1. surface reaction CHCHC(ads) → CHCC(ads) + H(ads) on C49-TiSi2(021) with Si termination (lattice parameters a < c < b): harmonic transition-state theory on RPBE//rev-vdW-DF2 (remark: a much lower path may exist) log10 kf(200 °C) in s⁻¹ -2.5, log10 kf(300 °C) in s⁻¹ 0.3, log10 kf(400 °C) in s⁻¹ 2.2, log10 of the backward rate constant in site⁻¹ s⁻¹ at 300 °C and unit coverages 3.2
2. breaking of the Zr-O bond by HF(aq) in zirconium silicate modeled as the cluster Zr(OH)3-OSi(OH)3, with 3 extra explicit water molecules and 1 M etchant, route where the new group first attaches to the metal: r2SCAN-D4/SMD//B3LYP-D4 (remark: this method missed its lab check; includes the metal's uptake of water; the metal may hold too few waters; forms with a further bridge, which can be much lower, were left out) ΔGRC relative to isolated reactants (T = 25 °C) -50.2 kJ mol⁻¹, Gibbs free energy of the first transition state (Zr-F bond formation) relative to the separated reactants at 25 °C -15.1 kJ mol⁻¹, Gibbs free energy of the first intermediate (bond intact, new non-water ligand on the metal) relative to the separated reactants at 25 °C -82.3 kJ mol⁻¹, free energy of the second transition state (2 hydrogen transfers) with respect to the isolated reactants at 25 °C -42.4 kJ mol⁻¹, relative Gibbs energy ΔG of INT2 (bond uncleaved, incoming non-water group bound to the metal, 25 °C, separated reactants as zero) -46.4 kJ mol⁻¹, Gibbs free energy of TS3 (Zr-O bond cleavage) relative to the separated reactants at 25 °C -32.8 kJ mol⁻¹
3. reaction SeH(CF3)(g) + e⁻ → SeH⁻(g) + CF3(g): CCSD(T)//ωB97X-D3(BJ) (remark: not checked against measurements) minimum energy thermochemically required for the reaction at 0 K 0.59 eV
4. wurtzite GaN with Zn on 8.33% of the cation sites and Zr on 8.33% of the cation sites, stress-free, one quasi-random Ga40Zn4Zr4N48 cell: r2SCAN+rVV10 average volume per cation 23.37 Å³, ratio of lattice constants c/a 1.611, ⟨u⟩ 0.3800
5. reaction iPr-dad* → 2 CH3CH(CH3)NCH* on Ni/Si-terminated NiSi(111), iPr-dad: 1,4-diisopropyl-1,4-diazabutadiene: r2SCAN+rVV10//rev-vdW-DF2 (remark: not checked against measurements; the surface itself rearranges) ΔE_rxn (species adsorbed separately) -0.09 eV
6. amorphous Si3N4 with surface densities of 4.3 NH2 and 4.3 NH per nm², MoO2Cl2 adsorbed on a full inhibitor layer of 2,2,6,6-tetramethyl-3,5-heptanedione (enol) (bound by Hthd + NH2* → C11H19O2* + NH3; 1.7 per nm²), less one molecule per cell,, simulation cell cross-section 1.16 nm²: transition-state theory on optB88-vdW//r2SCAN+rVV10 (remark: not checked against measurements; one patch of a glass that a learned potential made; the reference layer relaxed to a lower form; the slab has a lower form; with estimated vibrations) activation energy for molecular desorption from the Arrhenius equation at 400 °C 1.21 eV, lg(k_des/s⁻¹), molecular desorption, T = 250 °C 5.7, lg(k_des/s⁻¹), molecular desorption, T = 400 °C 8.3, lg(k_des/s⁻¹), molecular desorption, T = 550 °C 10.0
7. EI fragmentation GaH(NH2) + e⁻ → [NH2]⁺ + GaH + 2e⁻ (gas phase): CCSD(T)//ωB97X-D3(BJ) (remark: not checked against measurements) minimum energy thermochemically required for the reaction at 0 K 13.29 eV
8. Mn substituting for Al at the (211) twin boundary in θ-CuAl2, boundary loaded with 2.71 solute atoms per nm²: PBEsol + Landauer transport (remark: the same calculation in r2SCAN missed its lab check on pure metals' clean boundaries; may include another fault beside the boundary; what a magnetic solute adds depends strongly on the functional; may not be converged) ΔRA relative to the clean boundary 0.239 fΩ m², specific resistance 1.11 fΩ m², mean electron reflection probability 52.2 %, Landauer G/A 0.4720 ×10¹⁵ S/m²
9. OH-terminated m-ZrO2(-111) (4.5 bridging OH nm⁻²), Cl atom (bonded to O and Zr of the surface; accepting an H bond from O) of reacted Cl2 (split into Cl (on Zr) and ClHO (with OH from the slab, on Zr)), 0.75 nm⁻² coverage: PBEsol ΔSCF on r2SCAN+rVV10 geometries (remark: its lab check passed, but had no case like this; other products may be lower; less sure, as electrons probably drifted into a level that the hole pulls down) Cl 2p3/2 core ionization energy (relative to the vacuum level of the surface with no adsorbate, calibrated using one experimental peak) 205.49 eV
10. amorphous Al2O3 with 7.2 OH per nm², reaction O-[C4H12NSi]* + MoF6 → O-MoF5* + [C4H12NSi]F at a full inhibitor layer of bis(dimethylamino)dimethylsilane (bound by SiMe2(NMe2)2 + H* → SiC4H12N* + C2H7N; 1.8 per nm²), 1.11 nm² cell: r2SCAN+rVV10 (remark: an unconfirmed saddle; one patch of a glass that a learned potential made; the slab has a lower form) partial charge of the reacting O atom at the transition state from Bader analysis -1.21 e, partial charge of the reacting Si atom at the transition state from Bader analysis 3.11 e, partial charge of the reacting Mo atom at the transition state from Bader analysis 2.81 e, partial charge of the reacting F atom at the transition state from Bader analysis -0.85 e
11. a-InGaZnO4 (cooling rate 3 K/ps), Zn atom (bonded to 4 O; 2.47 Å from the defect) at interstitial H (charge -1; as a hydroxyl; nearest metals Ga at 2.4 Å, Zn at 2.5 Å, Ga at 2.5 Å, Zn at 2.7 Å and Zn at 2.8 Å): LAK on r2SCAN geometries (remark: such values missed their lab check; a learned potential made the glass; it may ionize in a larger cell; metals trap two of the electrons, and in HSE06 such forms are almost never as stable as charge +1; includes a lasting rearrangement of the glass) ⁶⁷Zn C_Q 25.1 MHz
12. Co(CO)3(NO)/RuAl(110), clean surface, molecularly adsorbed at 1.00 per nm²: r2SCAN+rVV10 (remark: at best metastable, as a reacted form is lower in r2SCAN+rVV10) minimum N-Al distance between adsorbate N and surface Al 2.12 Å, largest change in Co–N bond distance upon adsorption 0.279 Å, largest change in Co–C bond distance upon adsorption 0.151 Å, largest change in N–O bond distance upon adsorption 0.144 Å
13. Sn(iPr)(NMe2)3 adsorbed on bare Cu(111), coverage 0.67 per nm², reacted: split into SnC7H19N2 (on Cu) and C2H6N (on Cu), 1 Sn-N bond opened: rev-vdW-DF2 (remark: the same calculation in r2SCAN+rVV10 missed its lab check; other products may be lower) reactive adsorption energy relative to the gas-phase molecule (negative = exothermic) -2.31 eV
14. solid Ga2O3 in C2/m, etch reaction 1/2 Ga2O3(s) + 3 HCl(g) + 2 pyridine(g) → GaCl3(py)2(g) + 1.5 H2O(g) (py = pyridine): rev-vdW-DF2//r2SCAN+rVV10 (remark: only r2SCAN+rVV10 has a lab check's verdict) overall reaction energy per removed atom -2.11 eV
15. Nb at the Mo(110)/TiN(001) coincidence interface, Γ = 1/0.84 atoms/nm², 12:10 interface supercell, twisted by 26.2°, TiN lattice strained -1.9% and -4.1%: RPBE (remark: the same calculation in r2SCAN missed its lab check; an idealized interface, with no sites tried inside the TiN; the fracture surfaces are metastable) Rice-Wang embrittlement energy per solute atom, signed negative for embrittlers and positive for cohesion enhancers, solute ending up on the TiN fracture surface 4.49 eV
16. indium phosphide, O_i, neutral, defect concentration 1 × 10²⁰ cm⁻³: HSE06 (partly with r2SCAN force constants) + T-matrix and Boltzmann transport (remark: the same calculation in r2SCAN missed its lab check; rough, as an atom is too loosely held to be harmonic) κph at T = 200 K 35.4 W m-1 K-1, κph at T = 400 K 21.2 W m-1 K-1, κph at T = 600 K 15.1 W m-1 K-1